First-principles data

Formula & Symmetry & Theory & Mean atomic volume [A^3/atom] \\
\hline
CoNiCd2 & P4/mmm & optB88-vdW & 15.0 \\